Calculated properties

## film of BaS (100) [Fm-3m] on CdS (110) [F-43m]
r²SCAN+rVV10 results
work of separation: 0.48 J/m²
shortest distance across: 2.62 Å
interface dipole: -1.98 eV

## Sr-ended SrSnO3 (010)/Ir (111) interface
r²SCAN+rVV10 results
remark: this method failed a lab check: a work of adhesion's change between two substrates
work of separation: 0.93 J/m²
work of adhesion (at most twice the metal's surface energy): 0.93 J/m²
contact angle: 133 degrees

## Zn0.8La0.2O1.1 on GaN
DFT (r2SCAN) results
remark: a learned potential made the glass
insulator density: 5.590 g/cm³
insulator's optical permittivity: 4.070

## Ia-3 Y2O3(110) on F-43m CuCl(110)
r²SCAN+rVV10 results
work of separation: 1.14 J/m²
shortest distance across: 1.85 Å
interface dipole: -2.34 eV

## Te_Si substitutional impurity at the CoSi2(001)∥Si(001) interface, sevenfold-coordinated variant, 1.69×10¹⁴ cm⁻²
DFT (r2SCAN) results
remark: the contact is strongly strained; a lone dopant may differ; an idealized interface; this method failed its lab check
energy relative to the main interface site (in place of Si, in the interior of Si): 1.08 eV
energy relative to the main interface site (in place of Si, in the seventh atomic layer of Si): 1.04 eV
energy relative to the main interface site (in place of Si, in the third atomic layer of Si): 0.38 eV
energy relative to the main interface site (in place of Si, in the second atomic layer of Si): 0.46 eV
energy relative to the main interface site (in place of Si, in the first atomic layer of Si): 0.26 eV
energy relative to the main interface site (in place of Si, in the second atomic layer of CoSi2): 0.00 eV

## Al0.9Ba0.1O1.45 on 1L MoSe2
r²SCAN with hybrid band edges results
remark: a learned potential made the glass; this method failed its lab check
electron barrier: 2.26 eV
hole barrier: 3.121 eV

## film of PtAl (110) [P2_13] on GaSb (110) [F-43m]
r²SCAN+rVV10 results
remark: this method failed a lab check: work of separation
work of separation: 1.72 J/m²

## baddeleyite-type ZrO2 (001)/Mo (110) interface
r²SCAN+rVV10 results
spacing: 1.53 Å

## SnSe2/HfNCl heterobilayer
r²SCAN+rVV10 results
binding energy: 12.25 meV/Å²
spacing: 3.501 Å
interface dipole: 0.055 eV

## crystalline ScTiN2 on amorphous HfO2 with 7 O/nm² between them
r²SCAN with HSE06 band edges results
remark: a learned potential made the glass; doubtful
hole barrier: 4.604 eV

## film of La2O3 (0001) [P-3m1] on Ta (111) [Im-3m]
r²SCAN+rVV10 results
remark: an idealized interface; this method failed its lab check
inverse interface capacitance with frozen ions: -2.3 m²/F
added equivalent oxide thickness with frozen ions: -0.8 Å

## SnO2 (101)/Cu (111) interface
r²SCAN+rVV10 results
spacing: 1.69 Å

## ZrO2/Ti3Nb interface
r²SCAN with HSE06 band edges results
remark: a learned potential made the glass; doubtful
hole barrier: 4.122 eV

## P63/mmc Ti3SiC2(0001) on I4/mmm Pr2O2Te(103)
r²SCAN+rVV10 with HSE06 band edges results
remark: this method failed a lab check: a barrier's change between two metals on one substrate; 4f levels left out
electron barrier: 0.18 eV
hole barrier: 2.06 eV

## P21/c MoO2(010) on F-43m GaP(110)
r²SCAN+rVV10 results
shortest distance across: 1.66 Å
interface dipole: 0.00 eV

## Ag/InGaP2 (110) stack
DFT (r2SCAN) results
interface energy: 0.76 J/m²